DFT results

Q: What does r2SCAN+rVV10 shifted to the HSE06 gap give for LaSe$_{2}$ (Pma2)?
A: The theoretical absorption onset energy minus bandgap is 1.02 eV, the threshold energy for direct absorption of 10 per micrometer is 1.59 eV, the 589 nm absorption coefficient due to k-conserving transitions is 36 per μm and the η$_{max}$ of an ideal 0.5 μm thick solar cell (direct transitions only) is 6.3 %.

Task: estimate the HSE06 result for CsRbHgBr4 (P21/m).
Answer: theoretical energy band gap 3.4 eV

Q: What does r2SCAN shifted to the HSE06 gap give for AgAuF$_{7}$ (Pnma)?
A: The threshold energy for direct absorption of 1 per micrometer is 2.76 eV, the theoretical absorption onset energy minus bandgap is 0.06 eV, the threshold energy for direct absorption of 10 per micrometer is 2.76 eV, the 589 nm absorption coefficient due to k-conserving transitions is 0.00 per μm and the η$_{max}$ of an ideal 0.5 μm thick solar cell (direct transitions only) is 7.4 %.

Task: estimate the r2SCAN result for CaCu$_{6}$Sb$_{4}$ (P$\bar{6}$).
Answer: reflectivity for light of wavelength 450 nm 53 %, reflectivity for light of wavelength 550 nm 56 %, reflectivity for light of wavelength 633 nm 55 % and reflectivity for light of wavelength 650 nm 56 %